We ran DFT (PBEsol) on a neutral vacancy on the Ag sublattice in Ag4 Au4 Sn1 in #139 (27-atom cell, from the pure elements) and found that its formation enthalpy is 0.7 eV. When a neutral Al-on-Ag antisite in TiAgAl2 in I-4m2 (36-atom cell, from the pure elements) is calculated with DFT-LDA (remark: doubtful: it includes the strain energy of another functional's geometry), the formation enthalpy is -0.8 eV. When a neutral vacancy on the Mo sublattice in ordered Ta3W0.5Mo0.5 in #139 (32-atom cell, from the pure elements) is calculated with r2SCAN meta-GGA, the formation enthalpy is 3.2 eV. When a neutral Al-on-Mo antisite (next to 4 Al, 2 Cu and 8 Mo) in Al2 Cu1 Mo5 in #115 (32-atom cell, from the pure elements) is calculated with r2SCAN meta-GGA, the formation enthalpy is -0.7 eV. When a neutral Mg-on-Sn antisite in Mg5Sn2 in C2/c (28-atom cell, Mg-rich) is calculated with DFT (PBEsol), the formation enthalpy is 0.3 eV. We ran HSE06 hybrid DFT on a neutral In self-interstitial in In1 La2 Mg1 N1 in #123 (30-atom cell, from the pure elements) (remark: doubtful: it includes the strain energy of another functional's geometry) and found that its formation enthalpy is 2.6 eV. We ran r2SCAN meta-GGA on a neutral Cu vacancy (next to 3 Al and 6 Y) in YCuAl in P-62m (27-atom cell, from the pure elements) and found that its formation enthalpy is 1.0 eV. When a neutral vacancy on the Au sublattice (next to 2 Au and 6 Sn) in Au2 In1 Sn3 in #187 (36-atom cell, from the pure elements) is calculated with rMS-RPBEl (remark: doubtful: it includes the strain energy of another functional's geometry), the formation enthalpy is 0.6 eV. We ran r²SCAN+SOC on a neutral vacancy on the Au sublattice (site 2 of 3) in Au3 Pt1 in #12 (32-atom cell, Pt-rich) (remark: doubtful: it includes the strain energy of another functional's geometry) and found that its formation enthalpy is 1.0 eV. When a neutral O self-interstitial in Mn3 O6 W1 in #148 (40-atom cell, from the pure elements) is calculated with DFT (PBEsol) (remark: not the ground state), the formation enthalpy is -1.7 eV. When a neutral Mg-on-Zr antisite in Mg1 N1 Zr3 in #221 (35-atom cell, from the pure elements) is calculated with PET-MAD-S 1.6 (machine-learned potential), the formation enthalpy is 1.1 eV. We ran HSE06 hybrid DFT on a neutral vacancy on the C sublattice in C2 Si1 Zr3 in #194 (36-atom cell, from the pure elements) (remark: doubtful: it includes the strain energy of another functional's geometry) and found that its formation enthalpy is 2.5 eV. We ran DFT (PBEsol) on a neutral Sn-on-Co antisite in Co1 O4 Sn1 Zn1 in #74 (28-atom cell, from the pure elements) and found that its formation enthalpy is 0.0 eV. When a neutral P-on-N antisite in In4 N1 P3 in #25 (32-atom cell, from the pure elements) is calculated with N12 (remark: doubtful: it includes the strain energy of another functional's geometry), the formation enthalpy is -1.5 eV. When a neutral O interstitial in Hf1 S6 Ta1 Zr1 in #149 (27-atom cell, from the pure elements) is calculated with r²SCAN+D3(BJ), the formation enthalpy is -1.6 eV. When a neutral vacancy on the Ru sublattice (site 5 of 8) in ordered W0.75Mo0.25Ru3 in #25 (32-atom cell, from the pure elements) is calculated with MACE-MPA-0 (machine-learned potential), the formation enthalpy is 2.8 eV. When a neutral Mo vacancy in Mo3N2 in C2/c (30-atom cell, Mo-rich) is calculated with r²SCAN+SOC (remark: doubtful: it includes the strain energy of another functional's geometry), the formation enthalpy is 0.3 eV. We ran r²SCAN+D4 on a neutral vacancy on the P sublattice (site 1 of 2) in ordered GaP0.5As0.5 in #26 (32-atom cell, from the pure elements) (remark: doubtful: it includes the strain energy of another functional's geometry) and found that its formation enthalpy is 3.7 eV. When a neutral O self-interstitial in Al2 Hf3 O12 Sr3 in #146 (40-atom cell, from the pure elements) is calculated with r2SCAN meta-GGA (remark: doubtful: the cells may differ in a second way, such as a distortion that only some of them made, so their differences needn't come from the stated change), the formation enthalpy is 0.0 eV. We ran PET-OMAD-S (machine-learned potential) on a neutral Al-on-vanadium antisite in Al1 Cu1 V2 in #123 (32-atom cell, from the pure elements) and found that its formation enthalpy is -0.1 eV. When a neutral vacancy on the Ga sublattice in GaP (gallium monophosphide) in #166 (28-atom cell, P-rich) is calculated with SevenNet-0 (machine-learned potential), the formation enthalpy is 1.0 eV. When a neutral vacancy on the Ni sublattice (8-fold site) in Ni2 Sn2 Zn3 in #194 (42-atom cell, from the pure elements) is calculated with r2SCAN meta-GGA, the formation enthalpy is 1.3 eV. When a neutral vacancy on the Sb sublattice (site 2 of 3) in Cd1 I4 S8 Sb6 in #2 (38-atom cell, from the pure elements) is calculated with SevenNet-0 (machine-learned potential), the formation enthalpy is 1.4 eV. We ran r2SCAN meta-GGA on a neutral vacancy on the C sublattice (site 1 of 2) in C3 Nb2 Zr1 in #71 (30-atom cell, from the pure elements) and found that its formation enthalpy is 0.3 eV. When a neutral Al-on-Ta antisite (site 2 of 3) in Al2 C4 Ta3 Zr3 in #156 (36-atom cell, from the pure elements) is calculated with r²SCAN+SOC, the formation enthalpy is 2.1 eV. We ran HSE06 hybrid DFT on a neutral vacancy on the Bi sublattice in Bi1 Hf6 Pt1 in #200 (32-atom cell, from the pure elements) (remark: doubtful: it includes the strain energy of another functional's geometry) and found that its formation enthalpy is 3.8 eV. We ran r2SCAN meta-GGA on a neutral Sc vacancy (next to 1 Cu and 1 Ru) in Sc8RuCu2 in P-1 (33-atom cell, from the pure elements) (remark: doubtful: a label or description may not fit the structure that was computed) and found that its formation enthalpy is 2.0 eV. We ran DFT (PBEsol) on a neutral vacancy on the In sublattice (5-fold site) in a sheet of Bi1 In3 Te6 (40-atom cell, from the pure elements) (remark: doubtful: the cells may differ in a second way, such as a distortion that only some of them made, so their differences needn't come from the stated change) and found that its formation enthalpy is 1.2 eV. When a neutral Pd self-interstitial in Cu1 Ge2 La2 Pd1 in #187 (24-atom cell, from the pure elements) is calculated with DFT (PBEsol), the formation enthalpy is 0.4 eV. When a neutral Cu vacancy in Ag5Cu in P4/mmm (24-atom cell, Cu-rich) is calculated with r²SCAN+SOC (remark: doubtful: it includes the strain energy of another functional's geometry), the formation enthalpy is 0.4 eV. We ran HSE06 hybrid DFT on a neutral S-on-Cu antisite in Ba1 Cu3 S3 in #148 (28-atom cell, from the pure elements) (remark: doubtful: it includes the strain energy of another functional's geometry) and found that its formation enthalpy is 2.3 eV. We ran HSE06 hybrid DFT on a neutral vacancy on the Cd sublattice in Cd1 P1 Pd5 in #123 (28-atom cell, from the pure elements) (remark: doubtful: it includes the strain energy of another functional's geometry) and found that its formation enthalpy is 3.0 eV.